When the point defect As_Se in a sheet of NbSe2 (doped with 4.17% arsenic, biaxially strained in-plane by -0.75%) is calculated with LDA, the thickness between the outermost atoms is 3.481 Å, the average distance from the dopant site to its 3 nearest neighbors is 2.580 Å and the relative variation of the area per atom is 0.000 %.
When Co9Cu (Amm2) is calculated with MACE-MPA-0 (machine-learned potential), the GH is 84.87 GPa, the VRH-averaged elastic modulus E is 221.0 GPa, the VRH Poisson's ratio is 0.302, the speed of sound (longitudinal, polycrystalline) is 5.769 km/s, the transverse sound velocity vt of the polycrystalline aggregate is 3.073 km/s and the θD from the mean sound velocity is 460.0 K.
When the wurtzite GaP (11-20) surface (t_film = 3.8 Å) is calculated with PBEsol, the specific surface energy is 0.67 J/m2. Experiment gives GaP (zinc-blende, F-43m) a surface energy of 1.9 J/m² ((110) face).
When a (001) slab of SiO2 (with a thickness of about 9 Å) is calculated with HSEsol, the IP is 9.41 eV.